Computed values

crystal; system; theory; average Hf-O bond distance [angstrom]; shortest intermolecular d(H···H) [angstrom]; shortest C···H contact between neighbouring molecules [angstrom]; shortest O···H contact between neighbouring molecules [angstrom]
solid Hf(C9H19O4Si2)2(OSiMe3)2 (C9H19O4Si2 has SMILES C[Si](C)(C)OC(=O)C=C([O-])O[Si](C)(C)C); hypothetical molecular crystal, C2/c, primitive cell containing 2 f.u., structure prototype: the Zr analog; rev-vdW-DF2; 2.075; 2.24; 2.82; 2.63